crystal; case; functional; remark; result
the aqueous oxidation of the Si-H bond of Si(OSiH3)3-H (a cluster model of silicon's native oxide) by H2O2; 3 further explicit waters, etchant at 1 mol/L, multistep oxidation; ωB97M-V/SMD//B3LYP-D4; this method missed its lab check; "Eel(reactant complex) − Eel(separated reactants) -28.9 kJ mol⁻¹; electronic energy of the first transition state (Si–O bond formation with 2 hydrogen transfers) with respect to the isolated reactants 15.6 kJ mol⁻¹; ΔE_elec of the intermediate (adduct) vs. separated reactants 14.1 kJ mol⁻¹; electronic energy of the second transition state relative to the separated reactants (H-O forms, Si-H breaks, O-O breaks and H transfer) 72.1 kJ/mol; electronic energy of the post-reactive complex measured from the reactants at infinite separation -489.7 kJ mol⁻¹"
aqueous silicon–hydrogen bond oxidation in the Si(GeH3)(OH)2–H cluster model of SiGe with HO2⁻ as the oxidizing agent; explicit solvation by 3 extra waters, 1 molar etchant, oxidation in more than one elementary step; ωB97M-V/SMD//B3LYP-D4; this method missed its lab check; "Eel(reactant complex) − Eel(separated reactants) -74.5 kJ mol⁻¹; relative electronic energy of TS1 (Si–O bond forming, separated reactants = 0) -53.2 kJ mol⁻¹; ΔE_elec of the intermediate (adduct) vs. separated reactants -74.1 kJ mol⁻¹; electronic energy of the second transition state relative to the separated reactants (H-O forms, Si-H breaks and O-O breaks) -6.8 kJ/mol; electronic energy of the post-reactive complex measured from the reactants at infinite separation -524.3 kJ mol⁻¹"
aqueous cleavage of the Si-N bond of Si(NH2)-NH at a corner of the cage Si4(NH)6, whose other corners bear H (a cluster model of silicon nitride) by water; associative route in pure H₂O, 3 explicit waters in addition to the reactants; ωB97M-V/SMD//B3LYP-D4; this method missed its lab check; "Eel(reactant complex) − Eel(separated reactants) -43.0 kJ mol⁻¹; electronic energy change from the isolated reactants to the first TS (silicon–oxygen bond formation and hydrogen transfer) 26.0 kJ mol⁻¹; ΔE_elec of the intermediate (adduct) vs. separated reactants -26.1 kJ mol⁻¹; electronic energy of the second saddle point (Si-N breaking) relative to the separated-reactant asymptote -16.2 kJ mol⁻¹; electronic energy of the post-reactive complex measured from the reactants at infinite separation -128.9 kJ mol⁻¹"
aqueous cleavage of the Hf-N bond of Hf(NH2)3-NHHf(NH2)3 (a cluster model of a nitrogen-rich nitride of Hf) by acid hydrolysis with H3O⁺; 1 M etchant, +3 explicit H2O, hydrolytic cleavage; ωB97M-V/SMD//B3LYP-D4; "this method missed its lab check; includes the metal's uptake of water; the metal may hold too few waters; forms with a further bridge, which can be much lower, were left out"; "Eel(reactant complex) − Eel(separated reactants) -620.8 kJ mol⁻¹; ΔE_elec(TS, Hf–N cleavage) vs. separated reactants -562.8 kJ mol⁻¹; electronic energy of the post-reactive complex measured from the reactants at infinite separation -585.1 kJ mol⁻¹"
wet-etch step in which aqueous F⁻ breaks the Si-O bond of the SiO2 cluster model Si(OSiH3)2(OH)-OSiH3; 3 extra explicit H2O, [etchant] = 1 M, associative pathway; ωB97M-V/SMD//B3LYP-D4; this method missed its lab check; "Eel(reactant complex) − Eel(separated reactants) -55.2 kJ mol⁻¹; relative electronic energy of TS1 (Si–F bond forming, separated reactants = 0) -49.2 kJ mol⁻¹; ΔE_elec of the intermediate (adduct) vs. separated reactants -62.1 kJ mol⁻¹; electronic energy of the second saddle point (Si-O breaking) relative to the separated-reactant asymptote -10.1 kJ mol⁻¹; electronic energy of the post-reactive complex measured from the reactants at infinite separation -41.6 kJ mol⁻¹"
wet-etch step in which aqueous Cl⁻ breaks the Mo-O bond of the MoO3 cluster model MoO2(OH)-OMoO2OH; with 3 extra explicit water molecules and 1 M etchant, route where the new group first attaches to the metal; ωB97M-V/SMD//B3LYP-D4; "this method missed its lab check; includes the metal's uptake of water; the metal may hold too few waters; forms with a further bridge, which can be much lower, were left out"; "Eel(reactant complex) − Eel(separated reactants) -82.6 kJ mol⁻¹; relative electronic energy of TS1 (Mo–Cl bond forming, separated reactants = 0) -52.9 kJ mol⁻¹; ΔEel of the intermediate vs. separated reactants (scissile bond intact, new non-aqua ligand on the metal) -67.2 kJ mol⁻¹; electronic energy of the post-reactive complex measured from the reactants at infinite separation -58.7 kJ mol⁻¹"
aqueous cleavage of the Si-O bond of SiF-O at a corner of the cube Si8O12, whose other corners bear H (a cluster model of SiO2) by water; associative route in pure H₂O, 3 explicit waters in addition to the reactants; ωB97M-V/SMD//B3LYP-D4; this method missed its lab check; "Eel(reactant complex) − Eel(separated reactants) -23.6 kJ mol⁻¹; relative electronic energy of TS1 (Si–O bond forming, separated reactants = 0) -2.8 kJ mol⁻¹; ΔEel (separated reactants → INT1 adduct) -42.6 kJ mol⁻¹; TS2 electronic energy (H transfer, vs. free reactants) -31.1 kJ mol⁻¹; ΔE_elec of INT2 (adduct) vs. separated reactants -35.1 kJ mol⁻¹; electronic energy change from the separated reactants to the third transition state, in which the Si–O bond is cleaved and H is transferred 16.9 kJ mol⁻¹"
peracetic acid oxidation of the Ge-H bond of the germanium model cluster GeH(GeH3)2-H in water; +3 explicit H2O, 1 M etchant, 1-step oxidation; ωB97M-V/SMD//B3LYP-D4; this method missed its lab check; "Eel(reactant complex) − Eel(separated reactants) -33.6 kJ mol⁻¹; electronic energy of the post-reactive complex measured from the reactants at infinite separation -400.0 kJ mol⁻¹"